| formula | symmetry | functional | E_f [eV per atom] |
|---|---|---|---|
| InOTe₂Y | P4/nmm | DFT-PBEsol | -1.60 |